Simulation summary

* rhombohedral Cd3Zn2Se3Te2 [R3m, no. 160]: GGA-PBEsol formation energy per atom -0.48 eV/atom
* trigonal NiCo7Ir2 [P3m1, no. 156], pressurized to 20 GPa: PBEsol+DMFT largest long-lived d-shell local moment in the paramagnetic state 0.744 μB, largest instantaneous d-shell magnetic moment 1.599 μB, QP mass enhancement 1.908
* tetragonal Ag6CaGe2 [P4/mmm, no. 123], (001) in-plane biaxial strain of -1%: SOGGA D(E) averaged from about 0.2 eV below to about 0.2 eV above EF 0.286 states/eV per atom, strain energy Es 1.149 meV/atom, direction-averaged in-plane stress σip (positive for tension) -0.881 GPa
* orthorhombic Sn2PbBaO6 [Amm2, no. 38], (001) in-plane biaxial strain of -0.5%: HSE06@PBE calculated Eg^dir 2.844 eV
* monoclinic In2Zn2N2SO [Pm, no. 6]: r²SCAN formation energy per atom -0.60 eV/atom
* monoclinic C18H8N4O2 [C2/m, no. 12]: HSE06+D3 (remark: doubtful) orientationally averaged effective hole mass (harmonic average) 1.843 m_0
* half-Heusler PdTiGe: DFT-LDA calculated Eg^dir 1.542 eV
* tetragonal Mn2TmGe2 [I4/mmm, no. 139], (110) in-plane biaxial strain of +1.5%: rMS-RPBEl calculated bandgap 0.00 eV